[TM] SrAu2AgAl2(11-20) surface (P-3m1), 8.8 Å slab: work function Φ = 3.94 eV
[HSEsol] ZrAu2Al(110) surface (Fm-3m), 9.3 Å slab: work function Φ = 4.63 eV
[vdW-DF2] TiMn2Sb(110) surface (Fm-3m), 8.5 Å slab (remark: doubtful): work function Φ = 3.97 eV
[DFT-r2SCAN] NbCoGe(010) surface (Pnma), 3.7 Å slab: work function Φ = 4.61 eV
[SOGGA] Mn2Pt6Ni(001) surface (Fmmm), 11.6 Å slab (remark: not the ground state): work function Φ = 5.19 eV
[HSE12] HgSnBi2(11-20) surface (R-3m), 8.8 Å slab: work function Φ = 4.31 eV
[r²SCAN+D3(BJ)+SOC] Hf2NbMoC4(11-20) surface (R3m), 4.8 Å slab: work function Φ = 3.83 eV
[DFT-r2SCAN] Ta4TiC5(010) surface (Immm), 8.8 Å slab: work function Φ = 3.49 eV
[DFT-PBEsol] L21 SmCu2In(110) surface, 7.1 Å slab (remark: not the ground state): work function Φ = 3.15 eV
[DFT (LDA)] Ti3PdAl2(100) surface (Cmmm), 9.5 Å slab: work function Φ = 4.25 eV
[DFT-PBEsol] Sr3Al2Ge2(010) surface (Immm), 7.2 Å slab: work function Φ = 3.31 eV
[HISS] Ta3Ag2(110) surface (I4/mmm), 9.5 Å slab: work function Φ = 4.73 eV
[DFT (LDA)] YNi2Al2(100) surface (I4/mmm), 4.0 Å slab: work function Φ = 3.91 eV
[DFT-r2SCAN] LaIrAl2(11-20) surface (R3m), 8.7 Å slab: work function Φ = 3.74 eV
[DFT-HSE06] Rh2Si (Pnma), (100) surface, 10.7 Å film: work function Φ = 4.40 eV
[DFT-HSE06] MgCu4P2, (001) thin film, roughly 9 angstroms thick, using the ordered phase's crystallographic axes (remark: doubtful: this k-mesh is coarse for a metal): work function Φ = 5.06 eV
[DFT-r2SCAN] TaNiGa(10-10) surface (P-62m), 5.4 Å slab: work function Φ = 4.26 eV
[HSE12s] Sc2Te(100) surface (C2/m), 22.5 Å slab: work function Φ = 3.64 eV
[DFT-PBEsol] NpPd3(0001) surface (P63/mmc), 7.1 Å slab: work function Φ = 4.04 eV
[MVS] Sr2FeO3(001) surface (Immm), 12.4 Å slab: work function Φ = 1.52 eV
[DFT-HSE06] Sc2Zn2Sn(100) surface (P4/mbm), 10.2 Å slab: work function Φ = 3.42 eV
[rev-vdW-DF2] Mg3Zr4(0001) surface (P63/m), 5.0 Å slab: work function Φ = 3.92 eV
[DFT-r2SCAN] MgPt2Al(100) surface (I4/mmm), 8.2 Å slab: work function Φ = 4.50 eV
[PBEsol+D3(BJ)] HgTl, (110) thin film, about 11 Å thick, with magnesium in place of the outermost mercury: work function Φ = 3.76 eV
[DFT-r2SCAN] YTe2 (P4/nmm), (100) surface, 6.6 Å film: work function Φ = 4.99 eV
[DFT-PBEsol] PdNi2Al3 (P4/mmm), (110) surface, 10.3 Å film: work function Φ = 4.85 eV
[GAM] WMoGeSi3 (Cmcm), (010) surface, 7.9 Å film: work function Φ = 4.28 eV
[DFT-r2SCAN] Fe2P(100) surface (Pnma), 11.0 Å slab (remark: doubtful): work function Φ = 3.80 eV
[WC] Y3PSb2(100) surface (I4/mmm), 10.5 Å slab: work function Φ = 3.67 eV
[r²SCAN+SOC] Zr4ZnGa(101) surface (P4/mcc), 8.2 Å slab: work function Φ = 3.56 eV
[PBEsol+SOC] FeCoPt(110) surface (I4mm), 3.8 Å slab: work function Φ = 5.05 eV
[DFT-r2SCAN] La2AlSi, (110) thin film, ~10 Å thick, indexed on the ordered crystal's axes, outermost La replaced by Y: work function Φ = 3.04 eV